[r²SCAN] Ag1 Ba1 Si1 in No. 71: density of electronic states g(E) within roughly 0.2 eV on either side of the Fermi level = 0.605 states/eV per atom
[GAM] Ba4IrCuZn2 in P-6m2, (11-20) surface, 4.4 Å film (remark: doubtful): density of electronic states g(E) within roughly 0.2 eV on either side of the Fermi level = 0.904 states/eV per atom
[r²SCAN] Ba1 In3 Zn1 (100) surface in No. 107, 4.7 Å film: density of electronic states g(E) within roughly 0.2 eV on either side of the Fermi level = 0.528 states/eV per atom
[r²SCAN] Co1 Ga1 Mn1 Rh1 (110) surface in No. 216, 8.2 Å film: density of electronic states g(E) within roughly 0.2 eV on either side of the Fermi level = 0.639 states/eV per atom, spin polarisation near the Fermi level = -30.54 %, maximum atom-resolved spin moment = 3.953 μ_B
[PBEsol+U] ZnBi2O6 in P-31m: density of electronic states g(E) within roughly 0.2 eV on either side of the Fermi level = 0.317 states/eV per atom
[HSE06] WCrB in Pnma, (001) surface, 10.6 Å film: density of electronic states g(E) within roughly 0.2 eV on either side of the Fermi level = 0.432 states/eV per atom
[PBEsol] Mo1 Nb2 W2 (010) surface in No. 42, 9.0 Å film: density of electronic states g(E) within roughly 0.2 eV on either side of the Fermi level = 0.790 states/eV per atom
[AM05] Mo1 Pt5 V4 (101) surface in No. 123, 10.6 Å film: density of electronic states g(E) within roughly 0.2 eV on either side of the Fermi level = 1.150 states/eV per atom, spin polarisation near the Fermi level = 3.55 %, maximum atom-resolved spin moment = 1.113 μ_B
[r2SCAN+SOC] NbWS2Se2 in C2/m, sheet, 2 layers: density of electronic states g(E) within roughly 0.2 eV on either side of the Fermi level = 0.459 states/eV per atom
[HSE12s] Au2 Gd1 Si2 (100) surface in No. 139, 6.3 Å film: density of electronic states g(E) within roughly 0.2 eV on either side of the Fermi level = 0.412 states/eV per atom, spin polarisation near the Fermi level = 7.74 %, maximum atom-resolved spin moment = 7.266 μ_B
[r²SCAN] C2 Ca1 Rh1 Ru1 (100) surface in No. 119, 14.8 Å film: density of electronic states g(E) within roughly 0.2 eV on either side of the Fermi level = 0.344 states/eV per atom
[r²SCAN] Co3 Zn1 (11-20) surface in No. 166, 7.5 Å film: density of electronic states g(E) within roughly 0.2 eV on either side of the Fermi level = 0.647 states/eV per atom, spin polarisation near the Fermi level = -49.72 %, maximum atom-resolved spin moment = 2.053 μ_B
[r2SCAN+rVV10] Ga4 Ni1 Ti5 (110) surface in No. 123, 7.8 Å film (remark: doubtful): density of electronic states g(E) within roughly 0.2 eV on either side of the Fermi level = 1.013 states/eV per atom
[LDA] Mn1 Pt2 Zr1 (100) surface in No. 139, 10.0 Å film: density of electronic states g(E) within roughly 0.2 eV on either side of the Fermi level = 0.917 states/eV per atom, spin polarisation near the Fermi level = -31.71 %, maximum atom-resolved spin moment = 4.247 μ_B
[AM05] F6 Mo1 Sr1 (110) surface in No. 87, 13.0 Å film (remark: doubtful: the average over energy may be far from the value at the Fermi level itself, and can even change the other way): density of electronic states g(E) within roughly 0.2 eV on either side of the Fermi level = 0.839 states/eV per atom
[HSE06] TaFeB in P-62m, (10-10) surface, 5.1 Å film: density of electronic states g(E) within roughly 0.2 eV on either side of the Fermi level = 0.143 states/eV per atom, spin polarisation near the Fermi level = -0.20 %, maximum atom-resolved spin moment = 2.917 μ_B